crystal & system & functional & remark & barrier to hop into a neighbouring Mo vacancy [eV] \\
\hline
B atom occupying an Mo site in amorphous MoN & mean of the per-site values & RPBE on r2SCAN geometries & not checked against measurements; a learned potential made the glass; other atoms move most in some hops; some hops don't start from their lowest state; the glass settled further at some sites; sites were chosen for an easy hop of the host's atom & 0.64 \\